DFT results

[PBE0-D3(BJ) on r2SCAN+rVV10 geometries] Si4O5N2 glass, one Ne atom (remark: not checked against measurements; a learned potential made the glass): ΔE_sol (free gas → lowest-energy site, negative if exothermic, median over 5 cells) = -0.07 eV
[PBE0-D3(BJ) on r2SCAN+rVV10 geometries] amorphous SiO2 of low density, one Ne atom (remark: not checked against measurements; the glass is a bond-switching model): ΔE_sol (free gas → lowest-energy site, negative if exothermic, median over 5 cells) = -0.08 eV
[r2SCAN on r2SCAN+rVV10 geometries] P-doped amorphous SiO2 (PSG) with eight Si atoms for every P atom (simulation cell Si32P4O74), one Ne atom (remark: not checked against measurements; the glass is a bond-switching model): ΔE_sol (free gas → lowest-energy site, negative if exothermic, median over 5 cells) = -0.06 eV
[r2SCAN on r2SCAN+rVV10 geometries] GeS2 glass, one H2 molecule (remark: not checked against measurements; a learned potential made the glass): ΔE_sol (free gas → lowest-energy site, negative if exothermic, median over 5 cells) = -0.02 eV
[r2SCAN+rVV10] Si36O75H6 model of amorphous SiO2 with a 1:6 OH-to-Si ratio, one NH3 molecule (remark: not checked against measurements; the glass is a bond-switching model): ΔE_sol (free gas → lowest-energy site, negative if exothermic, median over 5 cells) = -0.84 eV, zero-point-corrected solution energy at the lowest-energy site (gas-phase reference, negative when bound, median over 5 cells) = -0.75 eV
[PBE0-D3(BJ) on r2SCAN+rVV10 geometries] 7 at.% F-doped silica glass (SiOF) modeled as Si36F8O68, one Xe atom (remark: not checked against measurements; the glass is a bond-switching model): ΔE_sol (free gas → lowest-energy site, negative if exothermic, median over 5 cells) = -0.29 eV
[rev-vdW-DF2 on r2SCAN+rVV10 geometries] hydrogenated amorphous silicon nitride (SiN:H) with 20% H (modelled as Si44N62H26), one He atom (remark: not checked against measurements; the glass is a bond-switching model): ΔE_sol (free gas → lowest-energy site, negative if exothermic, median over 5 cells) = 0.02 eV
[r2SCAN on r2SCAN+rVV10 geometries] OSG network (SiCOH) of composition Si22C22O33H66 with as many CH3 groups as silicon atoms, one CO2 molecule (remark: not checked against measurements; the glass is a bond-switching model): ΔE_sol (free gas → lowest-energy site, negative if exothermic, median over 5 cells) = -0.12 eV
[r2SCAN+rVV10] Ta2O5 glass, one He atom (remark: not checked against measurements; a learned potential made the glass): ΔE_sol (free gas → lowest-energy site, negative if exothermic, median over 5 cells) = -0.02 eV, zero-point-corrected solution energy at the lowest-energy site (gas-phase reference, negative when bound, median over 5 cells) = 0.01 eV
[rev-vdW-DF2 on r2SCAN+rVV10 geometries] H-containing amorphous SiOCN (11 at.% H, simulated as Si40O40N18C10H14), one H2 molecule (remark: not checked against measurements; the glass is a bond-switching model): ΔE_sol (free gas → lowest-energy site, negative if exothermic, median over 5 cells) = -0.15 eV
[r2SCAN+rVV10] H-containing amorphous SiBCN (8 at.% H, simulated as Si28B24N54C8H10), one Ar atom (remark: not checked against measurements; the glass is a bond-switching model; in some cells counted from a lower form of the glass): ΔE_sol (free gas → lowest-energy site, negative if exothermic, median over 5 cells) = -0.30 eV, zero-point-corrected solution energy at the lowest-energy site (gas-phase reference, negative when bound, median over 5 cells) = -0.29 eV
[r2SCAN on r2SCAN+rVV10 geometries] a-BN (sp²), one Xe atom (remark: not checked against measurements; the glass is a bond-switching model): ΔE_sol (free gas → lowest-energy site, negative if exothermic, median over 5 cells) = 0.34 eV